Compound	System	Functional	²⁷Al nuclear quadrupole coupling constant (NQCC) [MHz]	N↑ − N↓ in the atom's Voronoi cell [electrons]
wurtzite AlN	Mg_Al–Va_N pair, charge +1, spin 1/2, about Cs symmetry, nucleus: Al with 4 N at 1.86 to 1.92 Å, 2.97 Å from the atom with the most spin, mean of 2 alike	DD-PBE0 on HSE06 geometries	-3.48	0.004
alpha-Al₂O₃	Y_Al–Va_O pair, charge -1, spin 1/2, about C1 symmetry, nucleus: Al with 5 O at 1.82 to 2.05 Å, 2.7 Å from the atom with the most spin	DD-PBE0 on HSE06 geometries	-10.7	0.225